We ran DD-PBE0 on HSE06 geometries on F replacing C complexed with vanadium replacing Si in 4H-silicon carbide (4H polytype, charge 0, spin 1, on the hexagonal site of Si and the quasi-cubic site of C, about Cs symmetry, nucleus: Si with 4 C at 1.85 to 1.91 Å, 3.07 Å from the atom with the most spin, mean of 2 alike) and found that its N↑ − N↓ in the atom's Voronoi cell is 0.010 electrons. We ran r2SCAN on HSE06 geometries on Au on Si's site next to interstitial Cr in diamond cubic Si in Fd-3m (charge -1, spin 2, about Cs symmetry, nucleus: Si with 3 Si at 2.34 to 2.36 Å, 1 Au at 2.48 Å and 1 Cr at 2.68 Å, 2.68 Å from the atom with the most spin, mean of 2 alike) (remark: sensitive to the k-mesh) and found that its N↑ − N↓ in the atom's Voronoi cell is -0.078 electrons. We ran HSE06 on a Ti(Hf) center in polar orthorhombic hafnia in Pca21 (charge -2, spin 1, about C1 symmetry, nucleus: Ti with 7 O at 2.15 to 2.40 Å, part of the defect and with the most spin) (remark: the electron may be partly the host's own) and found that its N↑ − N↓ in the atom's Voronoi cell is 1.659 electrons, its net s-electron spin within the atom's projector augmented-wave sphere is 0.008 electrons, its Np↑ − Np↓ in the atom's PAW sphere is 0.010 electrons and its atomic d spin population ρd (PAW sphere) is 1.559 electrons. When a W(Hf) center in ordered Hf0.5Zr0.5O2 in Pc (polar orthorhombic phase, Hf and Zr in alternate (001) planes, charge 0, spin 1, about C1 symmetry, nucleus: Hf with 7 O at 2.03 to 2.26 Å, 3.5 Å from the atom with the most spin) is calculated with PBEsol on HSE06 geometries, the N↑ − N↓ in the atom's Voronoi cell is 0.006 electrons. When N on O's site next to Si on Hf's site in HfSiO4 in I41/amd (charge 0, spin 1/2, about Cs symmetry, nucleus: Si with 3 O at 1.63 to 1.64 Å and 1 N at 1.78 Å, 1.78 Å from the atom with the most spin) is calculated with DD-PBE0 on HSE06 geometries, the N↑ − N↓ in the atom's Voronoi cell is 0.013 electrons. When Mn on Si's site in zinc-blende SiGe in F-43m (an ordered alloy, charge -1, spin 2, about Cs symmetry, nucleus: Ge with 3 Si at 2.36 to 2.40 Å and 1 Mn at 2.47 Å, 2.47 Å from the atom with the most spin, mean of 2 alike) is calculated with r2SCAN on HSE06 geometries (remark: may be spin-contaminated), the N↑ − N↓ in the atom's Voronoi cell is -0.029 electrons. We ran r2SCAN on HSE06 geometries on a Pd(Zn) center in zinc(II) oxide (charge +1, spin 3/2, about C3v symmetry, nucleus: Pd with 4 O at 2.03 to 2.06 Å, part of the defect and with the most spin) and found that its N↑ − N↓ in the atom's Voronoi cell is 1.599 electrons. When an Ag(i) center in β-silicon nitride (charge -2, spin 1/2, about Cs symmetry, nucleus: Ag with 6 N at 2.55 to 2.89 Å and 5 Si at 2.63 to 2.92 Å, part of the defect, 2.7 Å from the atom with the most spin) is calculated with HSE06 (remark: this charge is never the stable one), the N↑ − N↓ in the atom's Voronoi cell is 0.152 electrons, the net s-electron spin within the atom's projector augmented-wave sphere is 0.054 electrons and the atomic d spin population ρd (PAW sphere) is -0.001 electrons. We ran PBEsol on HSE06 geometries on a Cr(Ti) center in anatase (titania) (charge -1, spin 3/2, about D2d symmetry, nucleus: Cr with 6 O at 1.97 to 1.98 Å, part of the defect and with the most spin) and found that its N↑ − N↓ in the atom's Voronoi cell is 2.611 electrons. When F(O)–H(i) in bixbyite yttria (charge -1, spin 1/2, about C1 symmetry, nucleus: Y with 6 O at 2.25 to 2.38 Å, 3.75 Å from the atom with the most spin) is calculated with PBEsol on HSE06 geometries, the N↑ − N↓ in the atom's Voronoi cell is 0.119 electrons. When Y(La)–Y(La) in hexagonal lanthana in P-3m1 (charge -1, spin 1/2, about C1 symmetry, nucleus: La with 7 O at 2.34 to 2.93 Å, 3.79 Å from the atom with the most spin) is calculated with DD-PBE0 on HSE06 geometries (remark: the defect's images may have set the spin's place), the N↑ − N↓ in the atom's Voronoi cell is 0.089 electrons. We ran DD-PBE0 on HSE06 geometries on Ga on Zr's site next to Nb on Zr's site in monoclinic ZrO2 in P21/c (charge -1, spin 1/2, about C1 symmetry, nucleus: Zr with 7 O at 2.06 to 2.27 Å, 3.43 Å from the atom with the most spin) and found that its N↑ − N↓ in the atom's Voronoi cell is 0.007 electrons.